Calculated properties

## the reaction SiH2N(C(CH3)(NCH3))(CH3)* → Me-amd* + SiH2* on Ru(0001), Me-amd: N,N'-dimethylacetamidinate
optB88-vdW//rev-vdW-DF2 results
remark: not checked against measurements
reaction energy for separately adsorbed reactants and products: -0.16 eV